Task: estimate the r2SCAN+rVV10 result for Co_i in As2Se3 (C2/m).
Answer: d_NN(Co–As) at q = +3 2.31 Å, d_NN(Co–As) at q = +1 2.35 Å and d_NN(Co–As) at q = 0 2.22 Å

Task: estimate the HSE06 hybrid DFT result for Co_Al in ordered Ga0.875Al0.125As (F-43m) (an ordered alloy).
Answer: d_NN(Co–As) at q = 0 2.39 Å, off-center displacement of Co (charge state 0) 0.02 Å, d_NN(Co–As) at q = -1 2.41 Å and off-center displacement of Co (charge state -1) 0.02 Å